Simulation summary

## amorphous SiO2 with 4.1 OH per nm², band of the bend of OH bonded to Si (mixed with the Si-O stretch of OH bonded to Si; motion of the slab's own bonds; the 3rd highest in wavenumber of 3 such; 2 modes per cell) at the reacting site before the step O-H* + SiMe3(NC4H8) → O-SiMe2(NC4H8)* + CH4, 1.5 nm² cell
r2SCAN+rVV10 results
remark: one small patch, and a learned potential made the glass
band composition (share of the assigned motion): 59 %